Simulation summary

Cs2BiCu3F12 [R-3m, No. 166]
functional: r²SCAN+U
V/N: 17.1 Å³ per atom

Sc4PtCu2Ag [R-3m, No. 166]
functional: r2SCAN
V/N: 17.9 Å³ per atom